Task: estimate the r2SCAN meta-GGA result for Cu2 Ga2 Mg7 (C2/m, monoclinic).
Answer: mean Bader atomic volume of magnesium 8.9 Å³, mean Bader atomic volume of copper 29.6 Å³ and mean Bader atomic volume of gallium 41.6 Å³

Task: estimate the r2SCAN+rVV10 result for Cl1 Sc1 (R-3m, rhombohedral).
Answer: lightness in the CIE L*a*b* color space 65, CIELAB a* -6, b* value 8 and CIELAB chroma C* 10

Task: estimate the r2SCAN+rVV10 result for C30H34O8 (P-1, triclinic).
Answer: cell volume per atom 8.5 Å3/atom

Q: What does r2SCAN meta-GGA give for Nb4 O5 (P4_2/nmc, tetragonal)?
A: The electron DOS effective mass is 4.5 m_e, the effective density of states for electrons at T = 300 K is 2.4e+20 per cm³, the energy distance to the next-lowest conduction band with the same spin orientation is 0.00 eV, the m_h is 2.1 m_e, the density of states effective mass of holes is 3.2 m_e and the effective DOS N_v (T = 300 K) is 1.4e+20 per cm³.

Q: What does r2SCAN meta-GGA give for Ba2 In4 Mg1 Zn3 (P-4m2, tetragonal)?
A: The resistivity–mean free path product along the worst axis is 19.7 ×10⁻¹⁶ Ω m².

Q: What does r2SCAN meta-GGA give for Ca1 F6 Ge1 (P312, trigonal)?
A: The hole effective mass along the c axis is 39 m_e.

Task: estimate the r2SCAN meta-GGA result for Al4 La17 N33 V9 (F-43m, cubic).
Answer: E_f -1.53 eV/atom

Q: What does r2SCAN meta-GGA give for Pd8ZnSb2 (Immm)?
A: The absorption cross section per unit volume of a small sphere in water from 400 to 700 nm is 20 μm²/μm³ and the absorption cross section per unit volume of a small sphere in water from 700 to 1350 nm is 4.4 μm²/μm³.

Q: What does r2SCAN meta-GGA give for B5 Ni12 Zn1 (Immm, orthorhombic)?
A: The Im ε_inter at ħω = 3 eV is 9.8 and the Im ε_inter at ħω = 5 eV is 6.8.

Q: What does r2SCAN meta-GGA give for Ga1 Pt9 Zn2 (P4/mmm, tetragonal)?
A: The V_zz(Zn) is 0.13 ×10²¹ V/m², the Zn-site field-gradient asymmetry parameter is 0.00, the Zn quadrupolar coupling constant C_Q (absolute value) is 0.380 MHz, the position of the highest-frequency peak in the zinc NQR spectrum is 0.114 MHz, the V_zz(Ga) is -0.19 ×10²¹ V/m² and the Ga-site field-gradient asymmetry parameter is 0.00.

Task: estimate the r2SCAN meta-GGA result for Al1 Mg2 Zr1 (P4/mmm, tetragonal).
Answer: real part of the dielectric function at 633 nm 3.4 and imaginary part of the dielectric function at 633 nm 17

Task: estimate the r2SCAN meta-GGA result for C6H8CdN10S2 (P2_1/c, monoclinic).
Answer: electronic band gap at the r2SCAN level without SOC 4.47 eV